According to r²SCAN, GeO (P2₁2₁2₁) has a slope of Eg versus pressure of -164 meV/GPa, a calculated volume deformation potential of the band gap aV of 4.53 eV, a calculated derivative of the smallest direct gap with respect to ln V of 3.93 eV and a bulk modulus of 27.6 GPa.
At the r2SCAN+rVV10 level, C₂H₅AgN₂O₅ (P2₁/c) shows a slope of Eg versus pressure of -50.6 meV/GPa, a calculated volume deformation potential of the band gap aV of 1.54 eV, a calculated derivative of the smallest direct gap with respect to ln V of 2.30 eV and a bulk modulus of 30.5 GPa.
At the r²SCAN level, Ca2InGaO5 (Cmc21) shows a slope of Eg versus pressure of 28.9 meV/GPa, a calculated volume deformation potential of the band gap aV of -3.53 eV, a calculated derivative of the smallest direct gap with respect to ln V of -4.35 eV and a bulk modulus of 122 GPa.
At the r²SCAN level, Al₄Sb₂O₉ (Pbam) shows a slope of Eg versus pressure of -22.6 meV/GPa, a calculated volume deformation potential of the band gap aV of 2.81 eV, a calculated derivative of the smallest direct gap with respect to ln V of 3.68 eV and a bulk modulus of 124 GPa.
At the r²SCAN level, PrP5 (P21/m) (remark: 4f levels left out) shows a slope of Eg versus pressure of -28.4 meV/GPa, a calculated volume deformation potential of the band gap aV of 1.68 eV, a calculated derivative of the smallest direct gap with respect to ln V of 1.28 eV and a bulk modulus of 59.0 GPa.
At the r²SCAN level, MgGa₂SnO₆ (R3) shows a slope of Eg versus pressure of 43.4 meV/GPa, a calculated volume deformation potential of the band gap aV of -8.32 eV, a calculated derivative of the smallest direct gap with respect to ln V of -8.65 eV and a bulk modulus of 192 GPa.
According to r²SCAN, AgCd₃Zr₃F₂₀ (P6₃/m) has a slope of Eg versus pressure of 6.4 meV/GPa, a calculated volume deformation potential of the band gap aV of -0.59 eV, a calculated derivative of the smallest direct gap with respect to ln V of -0.55 eV and a bulk modulus of 91.8 GPa.
According to r²SCAN, AgCd₃Hf₃F₂₀ (P6₃/m) has a slope of Eg versus pressure of 6.4 meV/GPa, a calculated volume deformation potential of the band gap aV of -0.60 eV, a calculated derivative of the smallest direct gap with respect to ln V of -0.55 eV and a bulk modulus of 93.4 GPa.
At the r2SCAN+rVV10 level, Ba₁₃Sn₈Si₆As₂₂ (I4̄2m) shows a slope of Eg versus pressure of -66.4 meV/GPa, a calculated volume deformation potential of the band gap aV of 2.49 eV, a calculated derivative of the smallest direct gap with respect to ln V of 2.12 eV and a bulk modulus of 37.5 GPa.
According to r²SCAN, CaTeO₃ (P2₁/c) has a slope of Eg versus pressure of -259 meV/GPa, a calculated volume deformation potential of the band gap aV of 6.40 eV, a calculated derivative of the smallest direct gap with respect to ln V of 6.40 eV and a bulk modulus of 24.7 GPa.
According to r2SCAN+rVV10, LaInGeS₄ (P2₁) has a slope of Eg versus pressure of -193 meV/GPa, a calculated volume deformation potential of the band gap aV of 4.10 eV, a calculated derivative of the smallest direct gap with respect to ln V of 0.88 eV and a bulk modulus of 21.2 GPa.
At the r2SCAN+U level, Ba₂GaMoO₆ (I4/mmm) shows a slope of Eg versus pressure of -10.7 meV/GPa, a calculated volume deformation potential of the band gap aV of 1.74 eV, a calculated derivative of the smallest direct gap with respect to ln V of 1.77 eV, a logarithmic volume derivative of the magnetic moment of 0.38 and a bulk modulus of 163 GPa.
At the r²SCAN level, La₃NbO₄Se₂F₂ (Pnma) shows a slope of Eg versus pressure of 3.7 meV/GPa, a calculated volume deformation potential of the band gap aV of -0.37 eV, a calculated derivative of the smallest direct gap with respect to ln V of -0.37 eV and a bulk modulus of 101 GPa.
At the r²SCAN level, Sc₂SiO₅ (I4₁/amd) shows a slope of Eg versus pressure of 13.2 meV/GPa, a calculated volume deformation potential of the band gap aV of -2.30 eV, a calculated derivative of the smallest direct gap with respect to ln V of -2.60 eV and a bulk modulus of 174 GPa.
At the r2SCAN+rVV10 level, Zn₃Te₂Se (Cc) shows a slope of Eg versus pressure of 81.4 meV/GPa, a calculated volume deformation potential of the band gap aV of -4.61 eV, a calculated derivative of the smallest direct gap with respect to ln V of -4.61 eV and a bulk modulus of 56.7 GPa.
According to r2SCAN+rVV10, TeSe₂ (C2) has a slope of Eg versus pressure of -210 meV/GPa, a calculated volume deformation potential of the band gap aV of 3.59 eV, a calculated derivative of the smallest direct gap with respect to ln V of 4.26 eV and a bulk modulus of 17.1 GPa.